DFT results

Within DFT (PBEsol), Er-doped, O-deficient tetragonal HfO2 (P42/nmc) with Er on 6.25% of cation sites and compensating vacancies on 1.56% of O sites (relaxed lattice parameters and positions (zero stress), one Hf30Er2O63 SQS, no configurational averaging) (remark: the same calculation in r2SCAN+rVV10 missed its lab check; linear only in small fields; functionals disagree widely) is found to have a mean static permittivity (at fixed strain) of 60.0, a lowest principal static permittivity (at fixed strain) of 21.2, a middle principal static permittivity (at fixed strain) of 78.6 and a highest principal static permittivity (at fixed strain) of 80.2. F on O's site next to a vacancy of O in monoclinic ZrO2 (P21/c) (charge 0, spin 1/2, on the O site with 4 Zr at a mean 2.21 Å and the O site with 3 Zr at a mean 2.09 Å, about C1 symmetry, nucleus: Zr with 6 O at 2.04 to 2.31 Å, 3.33 Å from the atom with the most spin) was studied in r2SCAN on HSE06 geometries (remark: hardly checked against measurements for such a metal; the orbital term is left out, and may be large; the isotropic part lacks core polarization; in a test radical the isotropic part was over 25% off the all-electron value), where its axial ⁹¹Zr hyperfine coupling b (A∥ = a + 2b) equals 2.95 MHz. Within LAK ΔSCF on r2SCAN geometries, a Zn atom (neighbours O at 1.89, 2.01 and 2.10 Å; H at 1.66 Å; nearest metal Ga at 3.02 Å; 1.66 Å from the defect) at an O vacancy holding one H (charge -1; as H on metal; the missing O was bonded to 1 Ga and 2 Zn; nearest metals Ga at 1.8 Å, Zn at 2.1 Å, In at 2.5 Å, Zn at 3.0 Å and Zn at 3.4 Å) in amorphous-phase InGaZnO4 (remark: not checked against measurements; a learned potential made the glass; metals trap two of the electrons, and in HSE06 such forms are almost never as stable as charge +1; includes a lasting rearrangement of the glass; without the cell's charged background, about 0.2 eV higher per unit of positive charge) is found to have a core-level Zn 2p binding-energy shift (relative to its element's mean in the defect-free film) of 0.46 eV. Within r2SCAN meta-GGA, the complex formed by a Zr substitutional on Hf and an O vacancy in monoclinic hafnium oxide (P2_1/c) (4-fold Hf-coordinated O site, mean distance 2.20 Å, total magnetic moment 0 μB for q = 0 and 1 μB for q = -1) (remark: from an extrapolated curve; such barriers missed their lab check, and real ones can be far lower) is found to have a Marcus capture barrier (electron capture at charge 0) of 0.06 eV. gaseous TiMeCl3 (name: trichloro(methyl)titanium) was studied in ωB97X-D3(BJ), where its zero-point energy equals 1.075 eV, its lowest harmonic wavenumber equals 111 cm-1 and its highest harmonic wavenumber equals 3159 cm-1. An H atom (neighbours Zn at 1.64 Å (which has 4 O), Zn at 1.78 Å (3 O); nearest O at 2.18 and 2.37 Å) with the most spin in its sphere at interstitial H (charge 0; as H on metal; nearest metals Zn at 1.6 Å, Zn at 1.8 Å, In at 2.7 Å, Zn at 2.9 Å and Zn at 2.9 Å) in amorphous In-Zn oxide (In:Zn = 1:5) was studied in HSE06 on r2SCAN geometries (remark: a learned potential made the glass; the structure isn't a minimum in HSE06; this form is never the stable one in HSE06), where its net s spin on the atom (in its PAW sphere) equals 0.203 electrons. An O atom (bonded to 2 In, 1 Ga and 1 Zn; 2.62 Å from the defect) at interstitial H (charge -1; as H on metal; nearest metals In at 1.8 Å, Zn at 1.9 Å, In at 2.3 Å, Ga at 2.5 Å and Zn at 3.4 Å) in amorphous 5:1:3 indium-gallium-zinc oxide was studied in LAK on r2SCAN geometries (remark: such values missed their lab check; a learned potential made the glass; usually not the lowest form at this charge), where its quadrupole coupling C_Q of ¹⁷O equals 3.31 MHz. Within DFT (PBEsol), the band of the O-H stretch of hydrogen-bonded OH bonded to two Al (the highest in wavenumber of 3 such; one mode per cell) at the reacting site after the step O-H* + MoF6 → O-MoF5* + HF on hydroxyl-terminated α-Al2O3(0001) (15.3 μ-OH/nm²) (cell area 1.4 nm²) (remark: such values missed their lab check in r2SCAN+rVV10; the product may have lower forms) is found to have a harmonic wavenumber of 3687 cm-1. Sn on Al's site in wurtzite AlN (P63mc) (net spin 0 μB at charge +1 and 1 μB at charge 0) was studied in HSE06 hybrid DFT (remark: one charge is never the lowest (negative U); from an extrapolated curve; such barriers missed their lab check, and real ones can be far lower), where its classical capture barrier from the configuration-coordinate curves (electron capture at charge +1) equals 0.00 eV. SiF2I2 on Si-terminated Mo5Si3(110) was studied in detailed balance with unit sticking on rev-vdW-DF2 (remark: this method missed its lab check on binding energies), where its log10 of the desorption rate constant in s⁻¹ (200 °C) equals 11.4, its log10 of the desorption rate constant in s⁻¹ (300 °C) equals 12.2 and its log10 of the desorption rate constant in s⁻¹ (400 °C) equals 12.8. Within HSE06 hybrid DFT, wurtzite-structure GaN with 4.17% of its cation sites occupied by B (stress-free, Ga46B2N48 SQS supercell, one configuration, monodomain) (remark: not checked against measurements) is found to have a piezoelectric constant e33 of 0.73 C/m², a piezoelectric constant e31 of -0.40 C/m², a piezoelectric constant e15 of -0.27 C/m² and a piezoelectric constant e31,f of a clamped film of -0.58 C/m². dissociative electron capture by gaseous MoClBr2 to give MoClBr + Br⁻ was studied in ωB97M-V//ωB97X-D3(BJ) (remark: not checked against measurements), where its thermochemical threshold energy at 0 K equals -0.03 eV. Within r2SCAN+rVV10//rev-vdW-DF2, the reaction MoCp2* → Mo(Cp)* + (Cp)* on Mo(110) (remark: the same calculation in rev-vdW-DF2 missed its lab check) is found to have an activation barrier from the adsorbed reactant of 0.48 eV. An O atom (bonded to 2 Ga and 1 Zn; 3.49 Å from the defect) at an O vacancy (charge +2; the missing O was bonded to 2 In and 2 Ga; nearest metals In at 2.2 Å, In at 2.5 Å, Ga at 2.5 Å, Ga at 2.6 Å and In at 3.0 Å) in amorphous 2:1:1 indium-gallium-zinc oxide was studied in LAK on r2SCAN geometries (remark: such values missed their lab check; a learned potential made the glass; includes a lasting rearrangement of the glass), where its quadrupole coupling C_Q of ¹⁷O equals 3.69 MHz. Within r2SCAN+rVV10, bare TiN(100) following oxygen adsorption, 8.4 × 10¹⁴ cm⁻² O added (0.71 nm² surface cell) (remark: a rebuilt layer, which a real surface needn't reach; from a provisional projection; the slab may be too thin) is found to have a mean O-Ti ICOHP (added O bonded to 2 Ti) of -6.00 eV and a mean O-Ti bond order ICOBI (added O bonded to 2 Ti) of 0.96. Within transition-state theory on ωB97M-V//r2SCAN+rVV10, the reaction triazole → C2H2N3* + H* (by N-H scission, opening one of the surface's Si-O bonds; triazole = 1,2,4-triazole) on amorphous SiO2 with 4.1 OH per 100 Å² of surface (1.45 nm² slab cell, gas phase at 10 Pa) (remark: r2SCAN+rVV10 missed its lab check on sticking probabilities; one patch of a glass that a learned potential made; the slab has a lower form; with estimated vibrations) is found to have a log10 of the rate constant of the reaction from the adsorbed state in s⁻¹ (250 °C) of -3.9.